Q: What does r2SCAN+rVV10 give for the added Co atom (originally bonded to 3 Co) carrying 2 Cl and 1 TMEDA (TMEDA = tetramethylethylenediamine) on Co(0001) slab with an adatom (1.31 nm² cell) (remark: a ligand lies nearer to the terrace than to the adatom; a state may be metastable)?
A: The atoms-in-molecules (AIM) Bader charge of Co is 0.64 e, the total net charge on the ligands (Bader) is -1.13 e, the displacement of the Co atom toward the vacuum is 0.34 angstrom, the minimum Co-surface bond length is 2.40 angstrom and the number of surface atoms still bonded to the Co atom is 3.

Task: estimate the RPBE//r2SCAN+rVV10 result for the etch step (*N)SnF3 + HF(g) + H2O(g) → *NH + H2O(g) + SnF4(g) (HF breaking the last Sn-N back bond, with H2O as the proton's relay; once the site has reacted with 2 HF; Sn in place of the reacting Si atom; the site also has a dative bond to *NH; the site also has a dative bond to *NH2) on (0001) surface of β-Si3N4 terminated by NH2 (6.0 nm⁻²) and NH (6.0 nm⁻²) (1.50 nm² cell) (remark: not checked against measurements).
Answer: co-adsorption energy of the two reactant molecules (negative if bound) -0.73 eV, E(separated products) − E(separated reactants) -0.25 eV, ΔE on going from isolated reactants to isolated products at the preferred site among those tested -0.32 eV, ΔE (separated reactants → adsorbed products) -1.39 eV and energy change on desorption of both gaseous product molecules 1.13 eV

Task: estimate the r²SCAN result for an O atom (bonded to 3 In and 1 Zn; 2.85 Å from the defect) at interstitial H (charge -1; as H on metal; nearest metals In at 1.8 Å, Ga at 2.2 Å, Zn at 2.3 Å, In at 3.1 Å and In at 3.3 Å) in amorphous indium gallium zinc oxide with an atomic ratio of In:Ga:Zn = 3:1:2 (remark: not checked against measurements; a learned potential made the glass; usually not the lowest form at this charge; without the cell's charged background, about 0.2 eV higher per unit of positive charge; with the core hole its sign may differ).
Answer: O 1s binding energy shift in the initial-state approximation, relative to the O mean in the pristine film -0.14 eV and initial-state ΔBE(O 1s) vs. the same atom without the defect -0.36 eV

Task: estimate the r²SCAN result for the twin lamella three spacings thick on (111) in ZnSe [F-43m] (both faces together) (remark: not checked against measurements).
Answer: planar fault energy 18.5 mJ/m² and unrelaxed fault energy 19.0 mJ/m²